Simulation summary

C20H22Cl2CuN2O2 in P-1 by r²SCAN+rVV10 → principal EFG component Vzz at the N site -4.62 ×10²¹ V/m², (Vxx − Vyy)/Vzz at the N site 0.20, modulus of the nitrogen nuclear quadrupole coupling e²Qq/h 2.28 MHz, maximum nitrogen nuclear quadrupole resonance (NQR) frequency 1.83 MHz, principal EFG component Vzz at the Cu site -3.37 ×10²¹ V/m², (Vxx − Vyy)/Vzz at the Cu site 0.95
Y₆Ru₅In in Cmmm by r2SCAN meta-GGA → formation enthalpy -0.36 eV per atom